Sn₂PtS₄Se₂, freestanding sheet | SCAN+rVV10 (remark: doubtful) | ionization energy: 6.29 eV
Pt4Pd5In4 [P-1] | AM05 | electronic DOS in a window of about ±0.4 eV centered on the Fermi energy: 0.443 states/eV per atom